{"compound": "monoclinic YBi6SbS12", "space_group": "P21/m, monoclinic", "method": "r²SCAN+rVV10", "total magnetic moment per atom [μB/atom]": 0.00}
{"compound": "monoclinic Pd3Te2", "space_group": "P21/m, monoclinic", "method": "r²SCAN", "total magnetic moment per atom [μB/atom]": 0.00}
{"compound": "CsAlTe2", "space_group": "I-42d", "method": "DD-RSH-CAM with spin-orbit coupling", "theoretical smallest vertical gap relative to the band gap Eg, both from DD-RSH-CAM [eV]": 0.01}
{"compound": "orthorhombic CsPd2Rh2O8", "space_group": "Cmcm, orthorhombic", "method": "r²SCAN", "calculated density [g/cc]": 4.93, "energy above the convex hull of competing phases [meV/atom]": -1, "cohesive energy per atom [eV/atom]": 4.15, "total density of states (TDOS) at EF [per eV per atom]": 0.16}